{"compound": "polar orthorhombic (Pca21) ZrO2 with Al on 12.5% of the cation sites and compensating vacancies on 3.12% of the O sites, with the dopants clustered on neighbouring sites", "system": "stress-free, Zr28Al4O62 cell, uniform polarization reversal with oxygen crossing the cation planes, through Pbcm", "method": "r2SCAN+rVV10", "volume per cation site (at the transition state) [Å³]": 32.21, "computed band gap (at the transition state) [eV]": 3.9}